r2SCAN+rVV10//rev-vdW-DF2 run on reaction NH* → H* + N* on Al/Ni-terminated NiAl(110) precovered with 10.7 O per nm², 0.94 nm² cell (remark: not checked against measurements; the surface itself rearranges; the layer rearranges into a higher form than its reference, and a lower one may exist) finished: ΔE_rxn (species adsorbed separately) = -0.16 eV